Computed values

compound  theory  remark  energy barrier to migration along [001] [eV]  energy barrier to migration along [1-30] [eV]  minimum migration barrier over directions, relative to the bulk value [eV]  migration barrier in the easiest direction minus the bulk's, plus the segregation energy [eV]
diffusion of the pair of substitutional Mg and a vacancy on Al sites along the Σ5 (310)[001] symmetric tilt grain boundary in θ-CuAl2  RPBE  not checked against measurements  1.21  1.80  0.26  -0.42